formula & space group & case & method & result \\
\hline
beta1-V$_{2}$H & - & -3% biaxial strain parallel to (001) & PET-MAD-S 1.6 (machine-learned potential) & E$_{strain}$ 12.31 meV atom⁻¹; ⟨σ$_{∥}$⟩ (tension positive) -7.202 GPa \\
ferroelectric LiTaO$_{3}$ & - & -3% biaxial strain parallel to (0001) & PET-OMat-S (machine-learned potential) & E$_{strain}$ 14.54 meV atom⁻¹; ⟨σ$_{∥}$⟩ (tension positive) -7.521 GPa \\
cesium gold selenide (CsAuSe) & Cmcm & uniaxial [100] strain of +3.6%, laterally clamped & DFT-PBE & E$_{strain}$ 3.850 meV atom⁻¹; applied uniaxial stress (σ > 0 for tension) 0.834 GPa \\
LiBSe$_{2}$ & P3m1 & -1.5% biaxial strain parallel to (0001) & MACE-MPA-0 (machine-learned potential) & E$_{strain}$ 2.594 meV atom⁻¹; ⟨σ$_{∥}$⟩ (tension positive) -1.532 GPa \\
ordered Hg$_{0.5}$Zn$_{0.5}$S & P6$_{3}$mc & strained +2.25% in shear between [1$\bar{1}$00] and [0001] & Stillinger-Weber (force field) & E$_{strain}$ 0.810 meV atom⁻¹; τ$_{shear}$ 0.506 GPa \\
SnPbSi$_{2}$Ge$_{4}$ & Fmm2 & -4.5% biaxial strain parallel to (001) & GFN1-xTB (tight binding) & E$_{strain}$ 29.49 meV atom⁻¹; ⟨σ$_{∥}$⟩ (tension positive) -3.953 GPa \\
intermetallic TaMo & Pm$\bar{3}$m & +0.5% biaxial strain parallel to (111) & SevenNet-l3i5 (machine-learned potential) & E$_{strain}$ 0.654 meV atom⁻¹; ⟨σ$_{∥}$⟩ (tension positive) 1.236 GPa \\
SiO2 & P6222 & +1.5% uniaxial strain along [1-100] & BKS (force field) & E$_{strain}$ 1.309 meV atom⁻¹; applied uniaxial stress (σ > 0 for tension) 2.058 GPa \\
tantalum niobium oxide (TaNbO$_{5}$) & P2/m & +0.75% biaxial strain parallel to (001) & DFT-PBE & E$_{strain}$ 0.161 meV atom⁻¹; ⟨σ$_{∥}$⟩ (tension positive) 0.432 GPa \\
cobalt boride (CoB) & Pnma & -2.25% biaxial strain parallel to (001) & CHGNet 0.3.0 (machine-learned potential) & E$_{strain}$ 7.123 meV atom⁻¹; ⟨σ$_{∥}$⟩ (tension positive) -6.648 GPa \\
rutile SnO$_{2}$ & P4$_{2}$/mnm & -1% biaxial strain parallel to (110) & SevenNet-0 (machine-learned potential) & E$_{strain}$ 3.574 meV atom⁻¹; ⟨σ$_{∥}$⟩ (tension positive) -4.647 GPa \\
Sn2PtSe6 & P-3m1 & +2.4% uniaxial strain along [11-20], other dimensions held & DFT (LDA) & E$_{strain}$ 4.909 meV atom⁻¹; applied uniaxial stress (σ > 0 for tension) 2.803 GPa \\
fluorite CdF2 & Fm-3m & -1.5% uniaxial strain along [110] & DFT-PBEsol & E$_{strain}$ 0.767 meV atom⁻¹; applied uniaxial stress (σ > 0 for tension) -1.096 GPa \\
intermetallic Co$_{2}$Pd & P$\bar{3}$m1 & +1.5% biaxial strain parallel to (0001) & MEAM (force field) & E$_{strain}$ 5.636 meV atom⁻¹; ⟨σ$_{∥}$⟩ (tension positive) 4.653 GPa \\
brookite TiO$_{2}$ & - & -0.5% biaxial strain parallel to (001) & SevenNet-0 (machine-learned potential) & E$_{strain}$ 0.476 meV atom⁻¹; ⟨σ$_{∥}$⟩ (tension positive) -1.389 GPa \\
ordered W$_{0.5}$Mo$_{0.5}$O$_{3}$ & P2$_{1}$ & uniaxial [100] strain of +3%, laterally clamped & DFT-PBEsol & E$_{strain}$ 4.030 meV atom⁻¹; applied uniaxial stress (σ > 0 for tension) 3.301 GPa \\